First-principles data

Crystal	System	Functional	Remark	Quadrupole coupling C_Q of ¹⁷O [MHz]
amorphous InGaZnO4 of low density (5.24 g/cm³)	O atom (bonded to 1 In and 2 Ga; 2.98 Å from the defect) at an O vacancy (charge 0; the missing O was bonded to 2 Ga and 1 Zn; nearest metals Ga at 1.4 Å, Ga at 1.6 Å, Zn at 2.2 Å, Ga at 3.3 Å and In at 3.3 Å)	LAK on r2SCAN geometries	such values missed their lab check; a learned potential made the glass	3.50